DFT results

ReRu3 in P63/mmc by r²SCAN => root-mean-square Fermi velocity 4.76 10⁵ m/s, plasma frequency along a 5.11 eV, plasma frequency along b 5.11 eV, plasma frequency along c 5.91 eV
D022 TiAl3 in I4/mmm by r²SCAN => root-mean-square Fermi velocity 5.46 10⁵ m/s, plasma frequency along a 4.54 eV, plasma frequency along b 4.54 eV, plasma frequency along c 4.14 eV